InGa3N2As2 (Pm), neutral As-on-N antisite (next to 3 Ga and 1 In), 32-atom cell by HISS -> average DOS within approximately ±0.4 eV of the Fermi level 0.033 states/eV per atom